Simulation summary

We ran hybrid DFT (HSE06) on Ta3PtN (Pm-3m) (using the V3PtN cell parameters) (remark: without LO-TO splitting) and found that its highest phonon wavenumber at q = 0 (without LO–TO splitting) is 955 cm^-1.
When ZrAuIn2 (P4/mmm) is calculated with hybrid DFT (HSE06) (remark: without LO-TO splitting), the highest phonon wavenumber at q = 0 (without LO–TO splitting) is 200 cm^-1.
We ran PET-MAD-S 1.6 (machine-learned potential) on KLi2F3 (Immm) (+1.6% biaxial strain in the (010) plane) (remark: without LO-TO splitting) and found that its highest phonon wavenumber at q = 0 (without LO–TO splitting) is 456 cm^-1.
We ran DFT (PBEsol) on V2S3 (R-3c) (at 6 GPa) (remark: without LO-TO splitting) and found that its highest phonon wavenumber at q = 0 (without LO–TO splitting) is 472 cm^-1.